{"compound": "AgBiLi2", "space_group": "F-43m, #216", "method": "r²SCAN", "heat of formation [eV/atom]": -0.39}
{"compound": "Ti2NCl2", "space_group": "P-3m1", "method": "r2SCAN+rVV10", "heat of formation [eV/atom]": -1.97}
{"compound": "RbAgPd2O4", "space_group": "I4/mmm", "method": "r²SCAN", "heat of formation [eV/atom]": -0.56}
{"compound": "Hf3Ni2Ti", "space_group": "Fd-3m, #227", "method": "r²SCAN", "heat of formation [eV/atom]": -0.29}
{"compound": "CoTeBr", "space_group": "C2/m", "method": "r2SCAN+rVV10", "heat of formation [eV/atom]": -0.31}
{"compound": "Ac2AlO6Sc", "space_group": "Fm-3m, #225", "method": "PBE", "heat of formation [eV/atom]": -3.35}
{"compound": "Zr2BiSb3", "space_group": "P21/m", "method": "r²SCAN", "heat of formation [eV/atom]": -0.56}
{"compound": "CrHO2Sr", "space_group": "Ama2, #40", "method": "r²SCAN", "heat of formation [eV/atom]": -2.11}
{"compound": "TiNbBe3Al", "space_group": "P63mc", "method": "r²SCAN", "heat of formation [eV/atom]": -0.30}
{"compound": "Ni2O12Sr7", "space_group": "R32, #155", "method": "HSE06", "heat of formation [eV/atom]": -2.00}
{"compound": "O2SSc2", "space_group": "P63/mmc, #194", "method": "r²SCAN", "heat of formation [eV/atom]": -3.33, "lab value": "formation enthalpy -1828 kJ/mol (hexagonal, 298 K)"}
{"compound": "F5FeMnO", "space_group": "P1, #1", "method": "r2SCAN+rVV10", "heat of formation [eV/atom]": -2.50}